## Zn4CO in P-3m1
r2SCAN meta-GGA results
ρ_calc: 6.40 g/cm³
energy above the lowest-energy combination of other phases: 356 meV/atom
cohesion energy: 2.91 eV atom⁻¹
total density of states (TDOS) at EF: 0.16 per eV per atom

## LiMn2Zn in F-43m
r2SCAN meta-GGA results
ρ_calc: 5.31 g/cm³
energy above the lowest-energy combination of other phases: 73 meV/atom
cohesion energy: 2.41 eV atom⁻¹
total density of states (TDOS) at EF: 0.68 per eV per atom